Al3PtTaTi (Amm2) by HSE06 (remark: without LO-TO splitting) -> highest phonon wavenumber at q = 0 (without LO–TO splitting) 370 cm^-1
rhombohedral alite (Ca3SiO5), (10-10) in-plane biaxial strain of -2.4% by rigid-ion Morse (force field) (remark: without LO-TO splitting) -> highest phonon wavenumber at q = 0 (without LO–TO splitting) 1002 cm^-1
WPd3 (I4/mmm), -1% uniaxial strain along [110] by r2SCAN (remark: without LO-TO splitting) -> highest phonon wavenumber at q = 0 (without LO–TO splitting) 239 cm^-1
KCsH2I4 (I422) by vdW-DF-cx (remark: without LO-TO splitting) -> highest phonon wavenumber at q = 0 (without LO–TO splitting) 956 cm^-1
Cu2ZnSnS3Se (P1) by PET-MAD-S 1.6 (machine-learned potential) (remark: without LO-TO splitting) -> highest phonon wavenumber at q = 0 (without LO–TO splitting) 317 cm^-1
Zn3PtMg2 (R-3m) by PET-OMat-S (machine-learned potential) (remark: without LO-TO splitting) -> highest phonon wavenumber at q = 0 (without LO–TO splitting) 288 cm^-1
Zn4HgCdTe6 (P3m1) by PBEsol (remark: without LO-TO splitting) -> highest phonon wavenumber at q = 0 (without LO–TO splitting) 194 cm^-1
InPt2Ti2Sb (I-42d) by r2SCAN (remark: without LO-TO splitting) -> highest phonon wavenumber at q = 0 (without LO–TO splitting) 263 cm^-1